Calculated properties

Crystal, Space group, Case, Functional, Remark, Three-axis average of the transverse orbital MR at a field-mean free path product of 100 T nm [%], Three-axis average of the transverse orbital MR at a field-mean free path product of 1000 T nm [%], "Longitudinal orbital MR ratio [ρ(B) − ρ(0)]/ρ(0) at Bℓ = 100 T nm, three-axis mean [%]", "Longitudinal orbital MR ratio [ρ(B) − ρ(0)]/ρ(0) at Bℓ = 1000 T nm, three-axis mean [%]"
YCu, Pm-3m, r2SCAN structure, LAK + Boltzmann transport with a constant mean free path, not checked against measurements, 0.38, 16, 0.086, 1.9
orthorhombic Re2P, Pnma, "geometry optimized at the r²SCAN level, axis convention b < a < c", r2SCAN + SOC + Boltzmann transport with a constant mean free path, not checked against measurements, 1.4, 31, 0.29, 7.0